Calculated properties

tetragonal Th<sub>4</sub>Ge<sub>3</sub>Se (space group I4/mmm) was studied in r²SCAN+rVV10, where its V/N equals 27.6 Å3/atom.
Y16Hf8N23F (space group Immm) (no spin) was studied in DFT-r2SCAN, where its V/N equals 13.5 Å3/atom.